Simulation summary

Crystal, Symmetry, Method, Cell volume per atom [Å³/atom]
VRh2Ga, #123, SOGGA, 13
WGe2, #70, MS2, 15
Sr3GeO5, #215, GGA-PBEsol, 16
AsTeBr, #186, PBEsol+D3(BJ), 26